Calculated properties

tetragonal YbLa2O4I (space group P4/mmm) was studied in DFT (PBEsol) (remark: doubtful: two programs disagree under PBEsol), where its density of states within about 0.2 eV of the Fermi energy equals 0.618 states/eV per atom.
Nb2VSi2 (space group P4/mbm) was studied in DFT (PBEsol), where its density of states within about 0.2 eV of the Fermi energy equals 0.771 states/eV per atom.
Within DFT-LDA, CrPt6Bi (space group P4/mmm) is found to have a density of states within about 0.2 eV of the Fermi energy of 1.102 states/eV per atom, a spin polarization near the Fermi level of 55.24 % and a highest spin moment of any atom of 2.555 μB.
Within r2SCAN meta-GGA, hexagonal Mo4GaC2P (space group P-6m2) is found to have a density of states within about 0.2 eV of the Fermi energy of 0.561 states/eV per atom.
Within DFT (PBEsol), TiV2Ta3Ge3 (space group Amm2) (+4.5% shear strain between [001] and [100]) is found to have a density of states within about 0.2 eV of the Fermi energy of 0.893 states/eV per atom, a spin polarization near the Fermi level of 17.19 %, a highest spin moment of any atom of 0.767 μB, an energy relative to the unstrained structure of 12.11 meV atom⁻¹ and a shear stress of 5.540 GPa.
YCo (space group Cmcm) (-3% uniaxial strain along [100], other dimensions held) was studied in WC, where its density of states within about 0.2 eV of the Fermi energy equals 0.845 states/eV per atom, its Fermi velocity averaged over the Fermi surface equals 1.734 10⁵ m/s, its energy relative to the unstrained structure equals 5.782 meV atom⁻¹ and its tension-positive uniaxial stress equals -3.356 GPa.
orthorhombic In2BSbAs2 (space group Imm2) (uniaxial strain ∥ [100]: -1%) was studied in r2SCAN meta-GGA, where its density of states within about 0.2 eV of the Fermi energy equals 0.113 states/eV per atom, its energy relative to the unstrained structure equals 0.729 meV atom⁻¹ and its tension-positive uniaxial stress equals -0.826 GPa.
rhombohedral IrCo2NiGa4 (space group R-3m) was studied in GAM, where its density of states within about 0.2 eV of the Fermi energy equals 0.369 states/eV per atom, its spin polarization near the Fermi level equals -9.14 % and its highest spin moment of any atom equals 0.792 μB.